Computed values

Calculations on tetragonal Al4 Ni2 Ti1 Zn1 (space group I4/mmm, no. 139) with DFT (r2SCAN) yield a field gradient Vzz (Ti) of -1.23 ×10²¹ V/m², a field gradient's asymmetry (Ti) of 0.00, a quadrupole coupling size (Ti) of 7.37 MHz, a highest NQR line (Ti) of 1.58 MHz, a field gradient Vzz (Ni) of -1.62 ×10²¹ V/m² and a field gradient's asymmetry (Ni) of 0.00. With r2SCAN+rVV10, we obtain for tetragonal Rb1 Se4 Ta1 Tl2 (space group I-42m, no. 121) a field gradient Vzz (Rb) of -4.67 ×10²¹ V/m², a field gradient's asymmetry (Rb) of 0.00, a quadrupole coupling size (Rb) of 15.1 MHz, a highest NQR line (Rb) of 7.53 MHz, a field gradient Vzz (Tl) of -13.6 ×10²¹ V/m² and a field gradient's asymmetry (Tl) of 0.18.